Computed values

Compound  Symmetry  Case  Method  Result
Ta4GaZnC2  P-6m2  -  PBEsol  electronic density of states near the Fermi level (within about 0.2 eV) 0.348 states/eV per atom; G_H 118.2 GPa; isotropic Young's modulus in the Voigt–Reuss–Hill (VRH) scheme 296.5 GPa; C11 362.3 GPa; C12 122.7 GPa; C13 134.5 GPa
In1 Pt2 Y2  #71  -  HISS  electronic density of states near the Fermi level (within about 0.2 eV) 0.390 states/eV per atom
In1 Mg1 Zn6  #187  -  HSE06  electronic density of states near the Fermi level (within about 0.2 eV) 0.283 states/eV per atom
Ag1 Ga1 Ir1 Rh1  #216  lattice parameters set to IrRhZnGa values  PBEsol  electronic density of states near the Fermi level (within about 0.2 eV) 0.928 states/eV per atom; Fermi velocity averaged over the Fermi surface 3.770 10⁵ m/s